DFT results

Q: What does SevenNet-l3i5 (machine-learned potential) give for Ni7Si [Fm-3m]?
A: The longitudinal speed of sound in a polycrystal is 5.793 km/s, the transverse speed of sound in a polycrystal is 3.001 km/s and the elastic Debye temperature is 453.1 K.

Q: What does LAK give for AuC2N3 [Cmcm]?
A: The mean electron effective mass is 0.30 electron masses.

Task: estimate the GFN1-xTB (tight binding) result for Al<sub>5</sub>Ga<sub>3</sub>PAs<sub>7</sub> [Pm].
Answer: volume 22.4 Å³ per atom

Q: What does optPBE-vdW give for Sr2ZnN2O8 [C2/m]?
A: The calculated smallest direct gap is 3.508 eV.

Q: What does HSE06+D3 give for WMo<sub>3</sub>Se<sub>8</sub> [Cm]?
A: The energy relative to the R3m order is 0.013 meV/atom.

Q: What does revTPSS give for GaB<sub>4</sub>P<sub>4</sub>Sb [Imm2]?
A: The density of states within about 0.2 eV of the Fermi level is 0.039 states/eV per atom.

Q: What does r2SCAN give for Ca3Ni8In [R3m] (at 10 GPa)?
A: The density of states within about 0.4 eV of the Fermi level is 0.720 states/eV per atom.

Task: estimate the PBEsol result for GaCu<sub>2</sub>Ca [R-3m] (remark: without LO-TO splitting).
Answer: highest zone-center phonon frequency 240 cm⁻¹

Q: What does MACE-MPA-0 (machine-learned potential) give for Cd<sub>2</sub>ZnCo<sub>2</sub>La<sub>4</sub> [Pm]?
A: The volume is 25.3 Å³ per atom.

Task: estimate the HSE06 result for Na3VTe4 [P-43m].
Answer: density 2.411 g/cm³, mean distance to the nearest neighbour 2.728 Å, lattice constant a 7.572 Å and mean distance from the Na site to its 4 nearest neighbours 3.107 Å

Q: What does LDA give for In2Te [Cmcm]?
A: The calculated band gap is 0.00 eV.

Task: estimate the r²SCAN-L result for NbTaCuSb<sub>3</sub> [I2<sub>1</sub>2<sub>1</sub>2<sub>1</sub>].
Answer: density of states within about 0.4 eV of the Fermi level 0.559 states/eV per atom

Q: What does PBEsol+DMFT give for Nb2Ga [I4/mmm]?
A: The largest lasting moment of a d shell in the paramagnet is 0.157 μB, the largest instantaneous moment of a d shell is 1.741 μB and the mass enhancement of the quasiparticles is 1.121.

Task: estimate the HSE06 result for HgZn<sub>3</sub>Mg<sub>6</sub>S<sub>2</sub>Te<sub>8</sub> [Cm].
Answer: volume 30.3 Å³ per atom

Q: What does optB88-vdW give for SnHgLi<sub>2</sub>SSe<sub>3</sub> [Cm]?
A: The volume is 26.2 Å³ per atom.

Q: What does MACE-MPA-0 (machine-learned potential) give for CuAu<sub>4</sub> [I4/mmm]?
A: The volume is 16.9 Å³ per atom.

Q: What does rev-vdW-DF2 give for Ti<sub>3</sub>Se<sub>4</sub>Te<sub>2</sub> [P-6m2]?
A: The density of states within about 0.2 eV of the Fermi level is 0.658 states/eV per atom.

Q: What does r2SCAN give for Sn<sub>2</sub>Sc<sub>3</sub>N<sub>4</sub> [R-3m]?
A: The density is 4.725 g/cm³, the mean distance to the nearest neighbour is 2.214 Å, the lattice constant a is 3.459 Å, the lattice constant c is 43.57 Å and the mean distance from the Sn site to its 6 nearest neighbours is 2.911 Å.

Q: What does HSE06 give for PdSrH<sub>6</sub> [R-3m]?
A: The calculated smallest direct gap is 3.546 eV and the median energy of the optical transitions is 6.408 eV.

Q: What does PET-OMat-S (machine-learned potential) give for Co<sub>2</sub>Fe<sub>3</sub>Mn<sub>2</sub> [Cm] (remark: without LO-TO splitting)?
A: The highest zone-center phonon frequency is 301 cm⁻¹.

Task: estimate the r2SCAN result for Cu<sub>2</sub>Mg<sub>2</sub>CsAs<sub>3</sub> [Pmmm].
Answer: formation energy -0.42 eV per atom

Q: What does DD-r²SCANH give for Hf<sub>7</sub>Ca<sub>2</sub>O<sub>16</sub> [R-3]?
A: The calculated band gap is 6.86 eV.

Task: estimate the PBEsol result for PbSb2O6-type SrSb2O6 [P-31m].
Answer: formation energy -2.02 eV per atom

Task: estimate the r²SCAN+D4 result for C<sub>10</sub>H<sub>12</sub>Sb<sub>2</sub>O<sub>4</sub> [P-1].
Answer: mean electron effective mass 1.56 electron masses

Task: estimate the r2SCAN result for Pd<sub>2</sub>Rh<sub>2</sub>SbAs [P4mm].
Answer: density of states within about 0.2 eV of the Fermi level 0.149 states/eV per atom

Q: What does LAK give for SrPb3Po4 [Pm-3m]?
A: The formation energy is -0.65 eV per atom.

Q: What does SCAN give for W<sub>2</sub>VTa [Fm-3m]?
A: The density of states within about 0.2 eV of the Fermi level is 0.755 states/eV per atom and the mean Fermi velocity is 6.177 10⁵ m/s.

Task: estimate the PBEsol result for PtCo<sub>6</sub>Ir [P-6m2].
Answer: formation energy -0.02 eV per atom

Q: What does TM give for Zn<sub>4</sub>Mg<sub>2</sub>Se<sub>5</sub>Te [Cm]?
A: The calculated band gap is 1.26 eV.

Q: What does r²SCAN+rVV10 give for GeGa<sub>4</sub>STe<sub>6</sub> [P-3m1] (on the lattice of GeIn4STe6)?
A: The mean distance to the nearest neighbour is 2.806 Å and the mean distance from the Ga site to its 6 nearest neighbours is 2.885 Å.

Q: What does GFN1-xTB (tight binding) give for Al<sub>3</sub>Ga<sub>4</sub>NAs<sub>6</sub> [R3m]?
A: The volume is 21.4 Å³ per atom.

Task: estimate the MS2 result for AgGe<sub>2</sub>P<sub>3</sub> [Imm2] (remark: doubtful: it includes the strain energy of another functional's geometry).
Answer: formation energy 0.04 eV per atom